First-principles data

zinc-blende GaN (space group F-43m) by r²SCAN+rVV10 -> compression modulus 200 GPa [experiment: GaN (P63mc): bulk modulus = 180 GPa]